Calculations on the recoil ejection of HfS from the surface of m-HfO2(-111), bare before treatment, with S on O sites at 6.9 nm⁻² (kick along the outward normal to the group HfS as a whole with ligands that it shared with its neighbours, which has 4 Hf-S and 1 S-Hf bonds to the surface and whose Hf lies 1.21 Å below the highest atom, 1.31 nm² cell at 0 K, one trajectory after a recoil of 16.34 eV, the departing fragment being the kicked atoms with any ligands that hung on them, less any that have broken away) with r2SCAN molecular dynamics yield a restoring force on the departing fragment at 14.63 fs of 4.22 eV/Å, a restoring force on the departing fragment at 29.33 fs of 3.32 eV/Å, a restoring force on the departing fragment at 44.66 fs of 2.88 eV/Å, a restoring force on the departing fragment at 58.15 fs of 2.95 eV/Å, a restoring force on the departing fragment at 75.43 fs of 3.62 eV/Å and a restoring force on the departing fragment at 96.43 fs of 4.74 eV/Å.